Calculated properties

With rev-vdW-DF2//r²SCAN+rVV10, we obtain for the etch step (*O)SiF3 + H2O(g) → *OH + SiF3(OH)(g) (H2O breaking the last Si-O back bond; once the site has reacted with 2 HF) on amorphous SiO2 with 4.1 OH per nm² (at a site where one Si atom starts bonded to F at 1.56, F at 1.57, F at 1.57, O at 1.60 Å, 1.45 nm² cell) (remark: r2SCAN+rVV10 missed its lab check on barriers; one patch of a glass that a learned potential made; one site of one small amorphous model; the surface is metastable, as it has a lower form) a reaction barrier with respect to the adsorbed reactant of 1.05 eV, a saddle-point energy relative to the separated reactants of 0.57 eV and a backward barrier from the adsorbed product state of 0.94 eV.
Calculations on an isolated pair of neutral Ne and Tc atoms (lowest electronic state found, spin-unrestricted) with scalar-relativistic Hartree-Fock (remark: unlike r2SCAN's) yield a number of excess majority-spin electrons at a distance of 0.6 Å of 3, a number of excess majority-spin electrons at a distance of 0.7 Å of 3, a number of excess majority-spin electrons at a distance of 1.1 Å of 3, a number of excess majority-spin electrons at a distance of 1.5 Å of 5 and a number of excess majority-spin electrons at a distance of 1.6 Å of 5.
Calculations on one H2 molecule in a-Si4O5N2 (guest in the most stable position of one cell, its centre 2.83 Å from the nearest atom of the empty glass, nearest guest–host pair H–O at 2.67 Å) with r²SCAN+rVV10 (remark: not checked against measurements; a learned potential made the glass) yield a solution energy (relative to the free gas, negative if bound) of -0.13 eV and a vibrational zero-point contribution to the solution energy E_sol of 0.08 eV.
Calculations on the reaction N-H* + HfCl4 → N-HfCl3* + HCl on θ-TaN(0001), with a full layer of NH in the places of the next N (lateral cell area 0.89 nm², under 10 Pa of gas) with transition-state theory on r²SCAN+rVV10 (remark: not checked against measurements; its electronic state is in doubt) yield an activation energy from the local Arrhenius slope for gaseous product desorption at 250 °C of 0.38 eV, a log10 of the pre-exponential of the product desorption step in s⁻¹ at 250 °C of 14.3 and a log10 of the desorption rate constant of the gaseous product in s⁻¹ at 250 °C of 10.7.
With r²SCAN-D4/SMD//B3LYP-D4, we obtain for Si-Sn bond oxidation in SiGeSn (modeled as a Si(OH)3-SnH3 cluster) by peracetic acid (PAA) in aqueous solution (3 additional explicit water molecules, 1 M etchant, stepwise oxidation) (remark: this method missed its lab check) a G_rel of the product complex (25 °C, reference: infinitely separated reactants) of -454.7 kJ/mol.
With r²SCAN+rVV10, we obtain for La,Ce-codoped polar orthorhombic (Pca2_1) HfO2 with La on 6.25% and Ce on 3.12% of the cation sites and compensating vacancies on 1.56% of the O sites (no applied stress, one SQS realization with cell contents Hf29La2CeO63) (remark: not checked against measurements) an a of 5.268 Å, a cell parameter b of 5.057 Å and a c lattice parameter of 5.112 Å.
Calculations on Ru(10-11)-adsorbed SiH2N(C(CH3)(NCH3))(CH3) with rev-vdW-DF2 (remark: this method missed its lab check; some starts fell apart, so it may be short-lived) yield a reaction energy of formation from gaseous CH4, NH3, SiH4 and H2 of 0.35 eV.
With one-shot HSE06 on r²SCAN+rVV10 orbitals and geometries, we obtain for c-CeO2(110) (fluorite, Fm-3m, free-standing slab, 8 cation layers) (H2O adsorbed on both faces, 4 per 42 Å² on each) (remark: not checked against measurements; sensitive to the arrangement of H; the k-mesh can miss a band edge) an ionisation potential averaged over the two faces of 7.20 eV.
Calculations on Ge–Ge scission by HF in aqueous media (germanium modeled as the Ge(GeH3)(OH)2–GeH3 cluster) (3 extra explicit H2O, [etchant] = 1 M, associative pathway) with ωB97M-V/SMD//B3LYP-D4 (remark: this method missed its lab check) yield an electronic energy of the post-reaction complex with respect to the separated reactants of -50.3 kJ/mol.
With ωB97M-V//ωB97X-D3(BJ), we obtain for gaseous MoOCl(OtBu) (name: (tert-butoxo)chlorooxomolybdenum) a 2S+1 (ground state) of 3.
Calculations on hydrogen at an interstitial site in cubic BN (net charge -1 per defect, number density 1 x 10^20/cm^3, scattering by free charge carriers excluded) with r²SCAN + T-matrix and Boltzmann transport (remark: this method missed its lab check on dopants that give free carriers; the defect's scattering is probably a little low) yield a κ_lat at 300 K with defect-induced IFC changes alone (defect mass set to zero) of 426 W/m·K.
Calculations on a neutral K atom interacting with a neutral Sn atom in vacuum (lowest-energy state found, with respect to the isolated atoms) with scalar-relativistic MP2 (remark: not checked against measurements) yield a two-body interaction energy at 0.7 Å separation of 585.8 eV, a two-body interaction energy at 0.8 Å separation of 361.0 eV, a two-body interaction energy at 0.9 Å separation of 234.3 eV, a two-body interaction energy at 1 Å separation of 157.9 eV, a two-body interaction energy at 1.1 Å separation of 108.7 eV and a two-body interaction energy at 1.2 Å separation of 75.42 eV.
Calculations on the reaction Hf* + 4 F* + 3 Al(CH3)3(g) → Hf vacancy + HfF(CH3)3(g) + 3 AlF(CH3)2(g) at a top Hf atom (originally bonded to 5 F and 1 O) on amorphous HfO2 with 6.7 F per nm² (1.19 nm² cell) with rev-vdW-DF2//r²SCAN+rVV10 (remark: r2SCAN+rVV10 missed its lab check on which materials etch; one patch of a glass that a learned potential made; the surface is metastable, as it has a lower form) yield an overall reaction energy per atom removed of 4.15 eV.
Calculations on t-HfO2 (space group P42/nmc) with uncompensated vacancies on 3.12% of the O sublattice (no external stress, supercell composition Hf32O62) with HSE06 (remark: not checked against measurements) yield a shortest lattice parameter of the pseudocubic cell of 5.051 Å, a b_pc (a_pc ≤ b_pc ≤ c_pc) of 5.051 Å and a length of the longest pseudocubic cell edge of 5.181 Å.
Calculations on gaseous Ru(dmae)⁺ (triplet, cation of: (2-dimethylaminoethoxo)ruthenium) with ωB97X-D3(BJ) yield a zero point energy (ZPE) of 4.004 eV.
Calculations on the gas-phase dissociation GaFI2 → GaFI + I with PBE0-D3(BJ)//ωB97X-D3(BJ) (remark: not checked against measurements) yield a bond dissociation energy at 0 K of 2.82 eV.